Simulation summary

TaNb2Au6 [#166] | DFT-HSE06 | mean atomic volume 17.1 Å³/atom
In2B3P4As [#160] | DFT-r2SCAN | density ρ 4.611 g/cm³ | average distance from each atom to its closest neighbor 2.189 angstrom | unit-cell parameter a 3.262 angstrom | lattice constant c 54.05 angstrom | average B-site bond length (4 nearest neighbors) 1.993 angstrom
Cd5SSe2Te2 [R3m] | PET-OMAD-S (machine-learned potential) | heat of formation -0.38 eV per atom
Zn2Hg2SeTe3 [#156] | MVS | CBM effective mass 0.14 m_0
CaY2SnO6 [#146], +3% biaxial strain in the (10-10) plane | DFT-HSE06 | lattice constant c 15.40 angstrom | density ρ 5.007 g/cm³ | average distance from each atom to its closest neighbor 2.145 angstrom | shortest O nearest-neighbour distance 2.072 angstrom | maximum first-shell O–neighbour separation r_max 2.579 angstrom | εzz (z normal to the (10-10) plane) -2.326 %
RbK2NbO4 [#121] | DFT-PBEsol | εs 6.3
GaAlNP [#156], +3% uniaxial strain along [0001] | DFT-r2SCAN | strain-induced change in total energy 10.20 meV atom⁻¹ | applied uniaxial stress (σ > 0 for tension) 7.219 GPa
Cd2Hg2ZnS5 [#119], -1% biaxial strain in the (001) plane | DFT-r2SCAN | lowest optical-branch frequency at the BZ center (negative for an imaginary mode) 23.14 cm^-1